Crystal; System; Functional; Remark; Result
ZrCp(NMe2)3 adsorbed on α-cristobalite SiO2(101) with 4.9 single silanols per nm²; coverage 0.61 × 10¹⁴ cm⁻², molecular state; r2SCAN+rVV10; at best metastable, as a reacted form is lower in r2SCAN+rVV10; "shortest O-H···N hydrogen bond length, from surface H to acceptor N 1.43 Å; largest adsorption-induced change in Zr-N bond length 0.120 Å; largest adsorption-induced change in Zr-C bond length -0.083 Å; largest adsorption-induced change in C-N bond length 0.024 Å"
Si(OEt)4 adsorbed on hydroxylated α-Al2O3(0001), with 15.3 bridging OH per nm²; coverage 0.73 × 10¹⁴ cm⁻², molecular state; r2SCAN+rVV10; -; "O-H(surf)···O hydrogen bond length (shortest, H···O) 1.90 Å; largest adsorption-induced change in C-O bond length 0.019 Å"